With r²SCAN+rVV10, we obtain for restructured a-Si3N4 with NH2 and NH groups after substituting Br for 0.9 NH2 groups per nm² (1.16 nm² cell) (remark: from a provisional projection; one patch of a glass that a learned potential made) a back-bond strength as mean ICOHP before modification, Si–N bonds that stay intact at surface Si bonding to 1 added Br of -7.95 eV and a post-modification mean ICOHP of surviving back bonds to N at surface Si bonded to 1 added Br of -8.15 eV.